DFT-HSE06 predicts that NaMgInBr6 in P-31c has a calculated band-gap energy of 3.9 eV. DFT-HSE06 gives the zinc zirconium nitride ZnZr4N3 in P63/mmc a calculated band-gap energy of 0.0 eV. DFT-HSE06 gives the cesium thallium ytterbium fluoride Cs2TlYbF6 in Fm-3m a calculated band-gap energy of 4.6 eV. DFT-HSE06 gives the barium holmium cobalt oxide BaHoCo4O7 in Cmc21 (remark: 4f levels left out) a calculated band-gap energy of 2.1 eV.